compound; case; functional; remark; initial-state N 1s core-level binding energy shift relative to the pristine crystal for an atom 2.8 Å from the defect center (higher value of 2 inequivalent site types at that distance) [eV]; N 1s initial-state CLS (binding-energy scale, perfect-crystal reference) of one atom at a distance of 3.0 Å from the defect centre [eV]; N 1s initial-state CLS (binding-energy scale, perfect-crystal reference) of one atom at a distance of 3.3 Å from the defect centre [eV]; N 1s initial-state CLS (binding-energy scale, perfect-crystal reference) of one atom at a distance of 3.6 Å from the defect centre [eV]; N 1s initial-state CLS (binding-energy scale, perfect-crystal reference) of one atom at a distance of 4.6 Å from the defect centre [eV]; N 1s initial-state CLS (binding-energy scale, perfect-crystal reference) of one atom at a distance of 5.1 Å from the defect centre [eV]
hexagonal boron nitride; V_B-Si_B complex, defect charge -2, lattice constants taken from experiment; r²SCAN; such values missed their lab check; -1.25; -3.02; -1.71; -2.20; -1.98; -1.94